DFT results

Q: What does scalar-relativistic r²SCAN give for an isolated Li⁰–Y⁰ atom pair (Φ = V/V$_C$, with V$_C$ the bare-nucleus Coulomb repulsion, lowest electronic state found) (remark: not checked against measurements)?
A: The interatomic screening function at 0.8 Å separation is 0.0346, the interatomic screening function at 0.9 Å separation is 0.0261, the interatomic screening function at 1 Å separation is 0.0195, the interatomic screening function at 1.1 Å separation is 0.0144, the interatomic screening function at 1.2 Å separation is 0.0105 and the interatomic screening function at 1.3 Å separation is 0.00765.

Task: estimate the r²SCAN with HSE06 band edges result for a C atom occupying a Pb lattice site (C$_{\mathrm{Pb}}$) in TiZrPb$_2$O$_6$ (R3m) (substitutional site 3a, coordination number 9 with O ligands, mean bond length at the site 2.77 Å) (remark: an unsure finite-size correction; the host's gap is unsure).
Answer: (−3/−4) thermodynamic transition level above the valence band edge 2.96 eV and (−3/−4) thermodynamic transition level below the conduction band edge 0.92 eV

Q: What does CCSD(T)//ωB97X-D3(BJ) give for the gas-phase dissociative electron attachment e⁻ + PHEt → PH + C2H5⁻ (remark: not checked against measurements)?
A: The E$_{th}$ (thermochemical, 0 K) is 2.93 eV.

Task: estimate the DFT-PBEsol result for the band of the antisymmetric N-H stretch of weakly hydrogen-bonded NH2 bonded to Si (3 modes per cell) at the reacting site before the step N-H* + Hf(NEtMe)4 → N-Hf(NEtMe)3* + HNEtMe on α-cristobalite SiO2(101) with 4.9 NH2 per nm² (1.6 nm² cell) (remark: not checked against measurements; one of several forms of this termination; rough, from few k-points).
Answer: absolute IR intensity A per cell (E ∥ surface, both directions summed) 110 km/mol